Compound	Space group	Method	Average volume per atom [A^3/atom]
PrCrTeO6	P-31c	r²SCAN+rVV10	13.1
K3AuTe	Cmcm	r2SCAN meta-GGA	40.0
hexagonal SrNiO3	-	HSE06 hybrid DFT	11.9
Ag6ZnSn	Amm2	r2SCAN meta-GGA	17.7